a-InGaZnO (In:Ga:Zn = 1:3:2), O atom (bonded to 1 In and 3 Zn; 3.93 Å from the defect) at interstitial H (charge -1; as H on metal; nearest metals In at 1.8 Å, Ga at 2.7 Å, Ga at 2.7 Å, Zn at 2.8 Å and Zn at 2.9 Å)
functional: DFT (r2SCAN)
remark: such values missed their lab check; a learned potential made the glass; usually not the lowest form at this charge
nuclear quadrupole coupling constant C_Q of ¹⁷O: -2.36 MHz
electric field gradient asymmetry parameter: 0.40

m-ZrO2, Hg_Zr center, net spin 1 μB at charge -3 and 0 μB at charge -4
functional: DD-r²SCAN
remark: one charge is never the lowest (negative U); it has rearranged away from the named sites
mass-weighted lattice relaxation ΔQ between the -3 and -4 charge states: 6.72 amu^½ Å
maximum ionic displacement between the -3 and -4 charge states: 0.43 angstrom